Calculated properties

Task: estimate the r²SCAN+rVV10//rev-vdW-DF2 result for CH₃C(O)₂CHC(CH₃)O* dissociation to CH₃C(O)₂CHC(CH₂)O* + H* at the (100) surface of rhodium (remark: not checked against measurements).
Answer: surface reaction energy ΔE, each adsorbate in its own cell -0.64 eV

Q: What does PBEsol on HSE06 geometries give for Zr on Ga's site in zinc-blende GaAs [F-43m] (charge 0, spin 1/2, about D2 symmetry, nucleus: Ga with 4 As at 2.44 to 2.45 Å, 8.04 Å from the atom with the most spin, mean of 4 alike) (remark: the isotropic part lacks core polarization)?
A: The isotropic hf interaction constant a of ⁶⁹Ga is 8.81 MHz and the Ga-69 dipolar hyperfine constant A_dip (A∥ = A_iso + 2A_dip) is 0.31 MHz.

Q: What does RPBE//r²SCAN+rVV10 give for the reaction O-H* + V(NEtMe)4 → O-V(NEtMe)3* + HNEtMe (first ligand exchange) on α-cristobalite SiO₂(101) surface with a single-silanol density of 4.9 nm⁻² (1.63 nm² surface cell) (remark: not checked against measurements)?
A: The E_ads of the unreacted molecule (negative = bound) is 0.35 eV and the overall reaction energy at the best site found, separated reactants to separated products is -0.43 eV.

Q: What does r²SCAN give for an O atom (bonded to 4 Zn; 3.15 Å from the defect) at an O vacancy holding one H (charge -1; as H on metal; the missing O was bonded to 1 Ga and 3 Zn; nearest metals Ga at 1.7 Å, Zn at 1.8 Å, Zn at 2.3 Å, Zn at 2.6 Å and Zn at 3.1 Å) in amorphous Ga-Zn oxide (Ga:Zn = 1:5) (remark: not checked against measurements; a learned potential made the glass; it may ionize in a larger cell; metals trap two of the electrons, and in HSE06 such forms are almost never as stable as charge +1; without the cell's charged background, about 0.2 eV higher per unit of positive charge; with the core hole its sign may differ)?
A: The O 1s XPS binding energy shift (initial-state approximation) referenced to the mean of all O sites in the defect-free film is -0.05 eV and the O 1s BE shift (initial state only, same atom, defective minus pristine) is -0.05 eV.

Q: What does r²SCAN-D4/SMD//B3LYP-D4 give for H₃PO₄-mediated Si–N bond scission by water at the SiF₂-NH unit of the SiF₂NH(SiH₂NH)₂ ring (silicon nitride cluster model, aqueous phase) (3 extra explicit H2O, [etchant] = 1 M, associative pathway) (remark: this method missed its lab check; the change with temperature is unreliable; ωB97M-V's Si-N barriers are far below those from measured etch rates)?
A: The log10(k_Eyring/s⁻¹) per bond at 80 °C with 1 mol/L etchant is 2.1 and the log10(k_Eyring/s⁻¹) per bond at 160 °C with 1 mol/L etchant is 4.0.

Task: estimate the TASK on r²SCAN geometries result for Mg-doped SiGe (F-43m, 6.25% of Ge sites substituted, 1.5×10²¹ cm⁻³) (ordered alloy, periodic dopants in charge state q = 0, undoped lattice parameters from r2SCAN, w/o SOC) (remark: not checked against measurements).
Answer: energy of the L valley above the CBM (undoped) 0.541 eV

Q: What does transition-state theory on r²SCAN+rVV10 give for the reaction SiF4(g) → SiF3* + F* (dissociative adsorption) at two bonded surface atoms (bare Ge and bare Ge) on otherwise H-covered Ge(110) (1.36 nm² cell) (remark: this method missed its lab check on barriers; a higher saddle may lie on the way)?
A: The lg(r/s⁻¹) per free surface site, gas → TS, 1 Torr, 300 °C is -3.6, the lg(r/s⁻¹) per free surface site, gas → TS, 1 Torr, 400 °C is -2.8, the lg(r/s⁻¹) per free surface site, gas → TS, 1 Torr, 500 °C is -2.1, the common logarithm of the rate constant in s⁻¹ for the adsorbed reactant to cross the barrier at 300 °C is 4.6, the common logarithm of the rate constant in s⁻¹ for the adsorbed reactant to cross the barrier at 400 °C is 5.6 and the common logarithm of the rate constant in s⁻¹ for the adsorbed reactant to cross the barrier at 500 °C is 6.4.

Task: estimate the PBEsol on HSE06 geometries result for an Ir-for-Zr substitution in baddeleyite (zirconium dioxide) (charge +1, spin 1, about C1 symmetry, nucleus: O with 1 Ir at 1.98 Å and 2 Zr at 2.20 to 2.22 Å, 1.98 Å from the atom with the most spin) (remark: the ground state is unsure).
Answer: isotropic hyperfine parameter a for ¹⁷O -2.83 MHz, uniaxial hyperfine constant b of the oxygen-17 nucleus (A∥ = a + 2b) -9.73 MHz, electric quadrupole interaction constant eQV_zz/h of O-17 -5.95 MHz and spin-up minus spin-down electron count in the atom's Voronoi cell 0.127 electrons

Q: What does r²SCAN give for I at an interstitial site in iridium monosilicide (IrSi) [Pnma] (energetically most favorable site, I dislodges Si and takes its place, 6 Ir and 3 Si around I, host Si moved off regular sites) (remark: rough, from a coarse k-mesh)?
A: The trace of the relaxation volume tensor is 26.3 Å3.

Q: What does RPBE on r²SCAN geometries give for Pd diffusing by the vacancy mechanism in tungsten disilicide (WSi₂) [I4/mmm] (substitutional on the Si site, paired with V_Si) (remark: the same calculation in r2SCAN missed its lab check; may not be converged with the cell's size)?
A: The E_a for diffusion at constant c_v is 0.74 eV.

Task: estimate the HSE06-D3(BJ)//r²SCAN+rVV10 result for the etch step (*Si)Ge(OH)3 + H2O(g) → *SiH + Ge(OH)4(g) (H2O breaking the last Ge-Si back bond; once the site has reacted with 2 H2O) on H-terminated Si₀.₅Ge₀.₅(100)-(2×1) with one H per dimer atom (Ge site with initial Ge-O bond lengths of 1.78, 1.79 and 1.80 Å and Ge-Si of 2.39 Å, cleavage of the 2.39 Å bond, 1.22 nm² surface cell) (remark: r2SCAN+rVV10 missed its lab check on barriers; a lower path may exist; may include the relief of strain in an etched pit; one random arrangement of the alloy).
Answer: reverse barrier from the adsorbed products 1.93 eV

Task: estimate the PBEsol on r²SCAN geometries result for the Si knock-on in silicon carbide (SiC) [P6₃mc] (4H stacking, 192-atom box at 0 K, single recoil event with 61.6 eV transferred to an atom bound to 4 carbon atoms on one of the crystallographically distinct sites, knock-on direction tilted about 3° from [0001] and 3° from aiming at a bonded neighbour, with the C atom 1.9 Å ahead lying 0.1 Å off the recoil line) (remark: not checked against measurements).
Answer: total formation energy of the relaxed residual defects 5.29 eV

Task: estimate the harmonic transition-state theory on r²SCAN+rVV10//rev-vdW-DF2 result for the reaction Pt(CH3)3(Cp)* → Pt(CH2)(CH3)2(Cp)* + H* on Si-terminated PtSi(011) (axes b < a < c) precovered with 2.5 H per nm² (1.58 nm² cell) (remark: the same calculation in rev-vdW-DF2 missed its lab check on clean surfaces' barriers; may be too fast, as any rise to the separated fragments isn't counted).
Answer: log10 of the forward rate constant in s⁻¹ at 200 °C 2.1, log10 of the forward rate constant in s⁻¹ at 300 °C 3.7 and log10 of the forward rate constant in s⁻¹ at 400 °C 4.9

Q: What does ωB97M-V/C-PCM//B3LYP-D4 give for the aqueous Y(OH)₂(H₂O)-OY(OH)₂(H₂O) + F⁻ reaction (Y–O cleavage, Y₂O₃ cluster model) (3 additional explicit water molecules, 1 M etchant, pathway in which the metal first binds the incoming group) (remark: this method missed its lab check; the change with temperature is unreliable; rough, as its top isn't a saddle; the metal has fewer neighbors than in many solids, so may react far more easily than its film; the metal may hold too few waters; ωB97M-V's barriers on metals are below measured ones; forms with a further bridge, which can be much lower, were left out)?
A: The log10(k_Eyring/s⁻¹) per bond at 80 °C with 1 mol/L etchant is 8.5.

Task: estimate the HSE result for interstitial B near the interface of amorphous Al2O3 on amorphous InGaZn4O7 (1.2 Å into the amorphous InGaZn4O7 from interface 1, bonded to 3 O at charge +3, bonded to 3 O at charge +1) (remark: one site in one model; one charge is only metastable; the glass itself may hold the carrier; includes a wider rearrangement of the stack; not converged with the cell's size; its depth differs with its charge; this method missed its lab check; includes rebonding).
Answer: mass-weighted structural difference between the equilibrium geometries in charge states +3 and +1 32.0 amu^½ Å

Q: What does HSE give for F at an interstitial site in alpha-bismuth(III) telluride (remark: a lower state may be missing; spin-orbit coupling matters here, and is left out; this method missed its lab check)?
A: The (1+/1-) charge transition level above the VBM is 0.32 eV.

Q: What does r²SCAN give for a Ga atom (bonded to 4 O; 3.33 Å from the defect) at an O vacancy holding one H (charge +1; as H on metal; the missing O was bonded to 3 Ga and 1 Zn; nearest metals Ga at 1.8 Å, Ga at 2.0 Å, Ga at 2.4 Å, Zn at 2.6 Å and Ga at 3.6 Å) in a-In–Ga–Zn–O with cation ratio In:Ga:Zn = 1:4:1 (remark: such values missed their lab check; a learned potential made the glass)?
A: The C_Q(⁷¹Ga) is 11.3 MHz and the EFG tensor asymmetry is 0.64.

Q: What does ωB97M-V//ωB97X-D3(BJ) give for the gas-phase dissociation CrCp(CO)2(NO)⁺ → Cr(CO)2(NO)⁺ + Cp (remark: not checked against measurements; far from the other functionals; the double hybrid and the other functionals disagree; spin-contaminated; a ground state's spin is unsure)?
A: The E_diss at 0 K is 3.85 eV.

Q: What does harmonic transition-state theory on RPBE//rev-vdW-DF2 give for the decomposition of surface-bound HCHO to surface-bound CH₂ and O on Ru(0001) with 2.9 coadsorbed CH₂CHCH₂ per nm² (surface cell area 1.02 nm²)?
A: The log10 of the forward rate constant in s⁻¹ at 200 °C is 5.4, the log10 of the forward rate constant in s⁻¹ at 300 °C is 6.8, the log10 of the forward rate constant in s⁻¹ at 400 °C is 7.8 and the 300 °C reverse rate constant per site at unit coverages, log10(k/s⁻¹) is -2.3.

Q: What does HSE give for a Re-for-Al substitution in CuAu-ordered Ga₀.₅Al₀.₅As (atomically ordered alloy)?
A: The shortest Re–As separation, defect charge +2 is 2.39 Å, the displacement of Re from the lattice site in charge state +2 is 0.03 Å, the shortest Re–As separation, defect charge +1 is 2.39 Å, the displacement of Re from the lattice site in charge state +1 is 0.02 Å, the shortest Re–As separation, defect charge 0 is 2.39 Å and the displacement of Re from the lattice site in charge state 0 is 0.01 Å.

Q: What does RPBE on r²SCAN geometries give for Be migration by the vacancy mechanism in HfN [Fm-3m] (on Hf's site, paired with a vacancy of Hf) (remark: not checked against measurements)?
A: The E_b(solute–vacancy), with E_b > 0 for attraction is 0.36 eV.

Q: What does optB86b-vdW on r²SCAN geometries give for Ga hopping between interstitial positions in N5 Ta4 [I4/m] (remark: not checked against measurements; a lower path may be missing)?
A: The diffusion barrier along [001] is 3.99 eV, the upper limit on the migration energy for diffusion in all three dimensions is 4.82 eV and the solution energy at the highest saddle point, relative to bulk Ga is 6.95 eV.

Task: estimate the PBEsol ΔSCF on r²SCAN+rVV10 geometries result for an F atom (in C5HF6O2; bonded to C; F-C 1.35 Å; one of 3 alike) of reacted hexafluoroacetylacetone (enol) (split into C5HF6O2 (on Hf and O) and H (on O)) on bare monoclinic HfO2(001) (coverage 0.95 per nm²) (remark: its lab check passed, but had no case like this; the surface is metastable, as it has a lower form; other products may be lower).
Answer: F 1s binding energy (referenced to the vacuum level of the adsorbate-free surface, calibrated to one measured line) 692.68 eV

Q: What does ωB97M-V//ωB97X-D3(BJ) give for the gas-phase protolysis Rh(C2H4)2(acac) + HBr → Rh(C2H4)2Br + Hacac (Hacac: acetylacetone (enol), acac: acetylacetonate) (remark: this method missed its lab check on transition metals' reaction enthalpies)?
A: The 298 K reaction enthalpy is 41.9 kJ mol⁻¹, the Gibbs free energy of the products relative to the reactants at 100 °C and 1 bar is 21.0 kJ mol⁻¹, the Gibbs free energy of the products relative to the reactants at 200 °C and 1 bar is 15.4 kJ mol⁻¹, the Gibbs free energy of the products relative to the reactants at 300 °C and 1 bar is 9.9 kJ mol⁻¹ and the Gibbs free energy of the products relative to the reactants at 400 °C and 1 bar is 4.6 kJ mol⁻¹.

Q: What does HSE give for O on As's site near the interface of Al2O3 on As-terminated In0.5Ga0.5As(001) (9.4 Å into the In0.5Ga0.5As from interface 2, the lower As-terminated (001) face of In0.5Ga0.5As against Al2O3, at a site bonded to 2 Ga + 2 In) (remark: one site in one model; this method missed its lab check)?
A: The isotropic 69Ga hyperfine splitting constant of the atom bearing the most spin density, in the 0 charge state is 1475.4 MHz.

Q: What does RPBE on rescaled r²SCAN geometries give for the Rh_Cu + N_i defect complex in copper (Cu) [Fm-3m] (supercell of 108 sites, pair distance 4.07 Å, 1 shared host neighbour, N with 6 neighbouring Cu) (remark: not checked against measurements)?
A: The binding energy (positive for attraction) is 0.011 eV.

Task: estimate the detailed balance with unit sticking on rev-vdW-DF2 result for HN(CH₃)₂ on the Al/Ru-terminated (110) surface of RuAl (remark: this method missed its lab check on binding energies).
Answer: log₁₀ of the desorption rate coefficient in s⁻¹ at 200 °C 4.3, log₁₀ of the desorption rate coefficient in s⁻¹ at 300 °C 6.4 and log₁₀ of the desorption rate coefficient in s⁻¹ at 400 °C 7.9

Q: What does harmonic transition-state theory on RPBE//rev-vdW-DF2 give for SiH₃CH₃* dissociation to SiH₂CH₃* and H* on the Ni/Si-terminated NiSi(111) surface at a preadsorbed PF₃ coverage of 2.6 nm⁻² (surface cell area 1.16 nm²)?
A: The log10(reaction probability per collision from the gas) at 300 °C, site blocking by the layer ignored is -12.8.

Q: What does RPBE//rev-vdW-DF2 give for cyclo[C(CH₃)(SiH₃)CHCHCHCH] adsorbed on Si-terminated ZrSi₂(021) (axes c < a < b) (remark: the same calculation in rev-vdW-DF2 missed its lab check)?
A: The ΔE_ads (negative for stable adsorption) is 0.30 eV and the formation energy w.r.t. CH₄(g) + SiH₄(g) + H₂(g) is 7.81 eV.

Q: What does RPBE ΔSCF on r²SCAN+rVV10 geometries give for a surface Ta atom (bonded to 5 N, and to O of the adsorbate; 0.4 Å below the adsorbate-free surface's top heavy atom; one of 2 alike) beside intact adsorbed O3 on clean c-TaN(100) with a distorted structure (adsorbed at an areal density of 0.65/nm²) (remark: its lab check passed, but had no case like this; the thin slab distorts; the surface is metastable, as it has a lower form; the slab is probably too thin, so it may be 0.4 eV off; at best metastable, as a reacted form is lower)?
A: The Ta 4f7/2 relative binding energy (substrate line set to zero) is -0.10 eV.

Task: estimate the DD-PBE0 on HSE06 geometries result for a F-for-N substitution adjacent to a F-for-N substitution in gallium(III) nitride (GaN) (charge +1, spin 1/2, about C1 symmetry, nucleus: Ga with 4 N at 1.94 to 1.95 Å, 3.2 Å from the atom with the most spin) (remark: this charge is never the stable one; the isotropic part lacks core polarization).
Answer: isotropic hf interaction constant a of ⁶⁹Ga 64.4 MHz and Ga-69 dipolar hyperfine constant A_dip (A∥ = A_iso + 2A_dip) 4.50 MHz

Task: estimate the RPBE result for Sb_5/F-TiN(111) (full F layer on the next N sites) (most stable cluster geometry obtained, surface reaction not included) (remark: the same calculation in r2SCAN+rVV10 missed its lab check; rests on an intact structure that is metastable against reacting with the surface; an idealized termination).
Answer: energy gain per atom on clustering of isolated adatoms (positive if clustering is favourable) 1.96 eV and energy required to detach a single atom from the cluster onto the bare surface as an isolated adatom 1.32 eV